Computed values

Y3Sc2Ge3 (space group Cm) was studied in r²SCAN, where its v$_F$ (rms) equals 1.98 10⁵ m/s. Within r²SCAN, orthorhombic NbPS (space group Immm, No. 71) is found to have a v$_F$ (rms) of 3.19 10⁵ m/s and an anisotropy ratio of the plasma frequency (max/min) of 1.80. Within r²SCAN, cubic lutetium dodecaboride (space group Fm$\bar{3}$m, No. 225) is found to have a v$_F$ (rms) of 10.91 10⁵ m/s. hexagonal Ca$_2$La$_3$Ge$_3$ (space group P6$_3$/mcm, No. 193) was studied in r²SCAN, where its v$_F$ (rms) equals 3.43 10⁵ m/s. Within r²SCAN, orthorhombic LaMg$_3$NiIn (space group Cmcm, No. 63) is found to have a v$_F$ (rms) of 4.23 10⁵ m/s and an anisotropy ratio of the plasma frequency (max/min) of 1.63. Within r²SCAN, orthorhombic CaRh$_2$B$_2$ (space group Fddd, No. 70) is found to have a v$_F$ (rms) of 4.39 10⁵ m/s. Within r²SCAN, LuZn3 (space group Pnma) is found to have a v$_F$ (rms) of 5.43 10⁵ m/s and a middle plasma frequency divided by the lowest of 1.2. Within r²SCAN, tetragonal Ca$_3$HgGe (space group P4/nmm, No. 129) is found to have a v$_F$ (rms) of 5.05 10⁵ m/s and a middle plasma frequency divided by the lowest of 1.7. tetragonal KMnTe$_2$ (space group I$\bar{4}$m2, No. 119) was studied in r²SCAN, where its v$_F$ (rms) equals 4.38 10⁵ m/s and its majority-minus-minority spin difference in the squared Drude plasma frequency Δ(ω_p²) equals 5.7 eV². Mn3CuAu (space group P4/nmm) was studied in r²SCAN, where its v$_F$ (rms) equals 5.71 10⁵ m/s. Within r²SCAN, hexagonal HfTiSn (space group P6$_3$/mmc, No. 194) is found to have a v$_F$ (rms) of 2.62 10⁵ m/s. CsNaNi4As4 (space group P4/mmm) was studied in r²SCAN, where its v$_F$ (rms) equals 5.05 10⁵ m/s and its middle plasma frequency divided by the lowest equals 4.2. Within r²SCAN, tetragonal MgHfBi (space group P4/nmm, No. 129) is found to have a v$_F$ (rms) of 6.00 10⁵ m/s and a middle plasma frequency divided by the lowest of 3.7. trigonal TiMo$_2$ (space group P$\bar{3}$m1, No. 164) was studied in r²SCAN, where its v$_F$ (rms) equals 4.45 10⁵ m/s. Within r²SCAN, orthorhombic TaSi (space group Cmcm, No. 63) is found to have a v$_F$ (rms) of 6.39 10⁵ m/s. cubic zirconium dodecaboride (space group Fm$\bar{3}$m, No. 225) was studied in r²SCAN, where its v$_F$ (rms) equals 11.88 10⁵ m/s.